Simulation summary

1. bare Ru(0001), tricarbonyl(1,3-cyclohexadiene)ruthenium adsorbed on a full inhibitor layer of trimethoxy(propyl)silane (bound by Si(nPr)(OMe)3 → SiC6H15O3* + ½ H2; 1.9 per nm²), 1.57 nm² cell: r²SCAN+rVV10 (remark: it binds more strongly between the inhibitors) shortest H···H distance between the molecule and an inhibitor 2.18 angstrom, precursor Ru height above the top non-hydrogen atom of the undisturbed layer 1.7 angstrom, net Bader charge on the adsorbed molecule -0.01 e
2. pristine Cu(111), methoxo(methyl)bis(methylcyclopentadienyl)hafnium adsorbed on a full inhibitor layer of butylphosphonic acid (bound by BuPO3H2 → PC4H10O3* + ½ H2; 5.4 per nm²), A = 1.48 nm² per cell: r²SCAN+rVV10 shortest H···H distance between the molecule and an inhibitor 2.26 angstrom, precursor Hf height above the top non-hydrogen atom of the undisturbed layer 4.1 angstrom, net Bader charge on the adsorbed molecule 0.00 e